Calculated properties

GaAl(PO4)2 (space group C2) by evGW0 => calculated bandgap 9.36 eV
CsCuS2 (space group Cmcm) by r²SCAN => calculated bandgap 1.13 eV
Cs3CrN3 (space group C2/m) by HSE => calculated bandgap 1.77 eV
GeTe2 (space group I-42d) by HSE => calculated bandgap 0.79 eV [measured: GeTe2 (phase not stated): optical gap 0.84 eV (film, annealed at 60 °C, partly crystallised, Tauc plot)]